Computed values

cubic spinel In2ZnO4 was studied in Boltzmann equation in r2SCAN, where its r2SCAN BTE coherent share of κ_lat at room temperature equals 2.38 %, its ratio of maximum to minimum directional lattice thermal conductivity at room temperature from the Boltzmann transport equation with the r2SCAN functional equals 1.00, its smallest principal value of the lattice thermal conductivity tensor at room temperature calculated with the r²SCAN functional equals 18.2 W m⁻¹ K⁻¹, its average phonon broadening relative to mode frequency at room temperature from the BTE with the r2SCAN functional equals 1.50 % and its lattice thermal conductivity (κxx + κyy + κzz)/3 at room temperature (r2SCAN, BTE) equals 18.20 W m⁻¹ K⁻¹. CoAgF6 (P-1, no. 2) was studied in Boltzmann equation in r2SCAN, where its r2SCAN BTE coherent share of κ_lat at room temperature equals 8.17 % and its average frequency-normalised phonon broadening at room temperature at the r2SCAN level equals 3.6 %. Within Boltzmann equation in r2SCAN, AuKSe2 (P4/mbm, no. 127) is found to have a r2SCAN BTE coherent share of κ_lat at room temperature of 2.99 %, a ratio of maximum to minimum directional lattice thermal conductivity at room temperature from the Boltzmann transport equation with the r2SCAN functional of 11.01, a minimum principal component of κph(300 K) from the BTE at the r²SCAN level of 0.63 W m⁻¹ K⁻¹, an average phonon broadening relative to mode frequency at room temperature from the BTE with the r2SCAN functional of 3.04 % and an average lattice thermal conductivity at room temperature (r2SCAN) of 2.73 W m⁻¹ K⁻¹. Within Boltzmann equation in r2SCAN, Ba2ScSbO6 (Fm-3m) is found to have a r2SCAN BTE coherent share of κ_lat at room temperature of 3.31 %, a ratio of maximum to minimum directional lattice thermal conductivity at room temperature from the Boltzmann transport equation with the r2SCAN functional of 1.00, a minimum principal component of κph(300 K) from the BTE at the r²SCAN level of 8.98 W m⁻¹ K⁻¹, an average frequency-normalised phonon broadening at room temperature at the r2SCAN level of 1.5 % and a lattice thermal conductivity (κxx + κyy + κzz)/3 at room temperature (r2SCAN, BTE) of 8.98 W m⁻¹ K⁻¹. Within Boltzmann equation in r2SCAN, W3La2O12 (C2/c, no. 15) is found to have a r2SCAN BTE coherent share of κ_lat at room temperature of 21.41 % and an average frequency-normalised phonon broadening at room temperature at the r2SCAN level of 2.9 %. Cu2ZnSnTe3Se (Cm) was studied in Boltzmann equation in r2SCAN, where its r2SCAN BTE coherent share of κ_lat at room temperature equals 1.25 % and its average phonon broadening relative to mode frequency at room temperature from the BTE with the r2SCAN functional equals 1.51 %. Within Boltzmann equation in r2SCAN, FeB2 (Pnma, no. 62) is found to have a r2SCAN BTE coherent share of κ_lat at room temperature of 0.40 %, a ratio of maximum to minimum directional lattice thermal conductivity at room temperature from the Boltzmann transport equation with the r2SCAN functional of 1.13, a smallest principal value of the lattice thermal conductivity tensor at room temperature calculated with the r²SCAN functional of 50.6 W m⁻¹ K⁻¹, an average phonon broadening relative to mode frequency at room temperature from the BTE with the r2SCAN functional of 0.41 % and a lattice thermal conductivity (κxx + κyy + κzz)/3 at room temperature (r2SCAN, BTE) of 53.07 W m⁻¹ K⁻¹. Mg2SnS4 (Pnma) was studied in Boltzmann equation in r2SCAN, where its r2SCAN BTE coherent share of κ_lat at room temperature equals 10.71 %, its ratio of maximum to minimum directional lattice thermal conductivity at room temperature from the Boltzmann transport equation with the r2SCAN functional equals 1.82, its minimum principal component of κph(300 K) from the BTE at the r²SCAN level equals 1.90 W m⁻¹ K⁻¹, its average frequency-normalised phonon broadening at room temperature at the r2SCAN level equals 2.2 % and its lattice thermal conductivity (κxx + κyy + κzz)/3 at room temperature (r2SCAN, BTE) equals 2.73 W m⁻¹ K⁻¹. ZnMg2O3 (P-3m1, no. 164) was studied in Boltzmann equation in r2SCAN, where its r2SCAN BTE coherent share of κ_lat at room temperature equals 3.97 %, its ratio of maximum to minimum directional lattice thermal conductivity at room temperature from the Boltzmann transport equation with the r2SCAN functional equals 1.60, its minimum principal component of κph(300 K) from the BTE at the r²SCAN level equals 8.92 W m⁻¹ K⁻¹, its average phonon broadening relative to mode frequency at room temperature from the BTE with the r2SCAN functional equals 1.92 % and its average lattice thermal conductivity at room temperature (r2SCAN) equals 12.51 W m⁻¹ K⁻¹. Zn2YbP2 (P-3m1, no. 164) was studied in Boltzmann equation in r2SCAN, where its r2SCAN BTE coherent share of κ_lat at room temperature equals 1.00 % and its average phonon broadening relative to mode frequency at room temperature from the BTE with the r2SCAN functional equals 1.90 %. Te2O5 (P21, no. 4) was studied in Boltzmann equation in r2SCAN, where its r2SCAN BTE coherent share of κ_lat at room temperature equals 3.22 %, its ratio of maximum to minimum directional lattice thermal conductivity at room temperature from the Boltzmann transport equation with the r2SCAN functional equals 3.08, its minimum principal component of κph(300 K) from the BTE at the r²SCAN level equals 2.94 W m⁻¹ K⁻¹, its average phonon broadening relative to mode frequency at room temperature from the BTE with the r2SCAN functional equals 1.55 % and its average lattice thermal conductivity at room temperature (r2SCAN) equals 6.33 W m⁻¹ K⁻¹. InBiBa2S5 (Cmc21, no. 36) was studied in Boltzmann equation in r2SCAN, where its r2SCAN BTE coherent share of κ_lat at room temperature equals 12.35 %, its κL,max/κL,min (r2SCAN, 300 K) equals 2.88, its smallest principal value of the lattice thermal conductivity tensor at room temperature calculated with the r²SCAN functional equals 0.82 W m⁻¹ K⁻¹, its average frequency-normalised phonon broadening at room temperature at the r2SCAN level equals 3.4 % and its lattice thermal conductivity (κxx + κyy + κzz)/3 at room temperature (r2SCAN, BTE) equals 1.37 W m⁻¹ K⁻¹.